First-principles data

* 6H-SiC: DFT-PBEsol relative total energy (R3m phase taken as zero) -0.16 meV/atom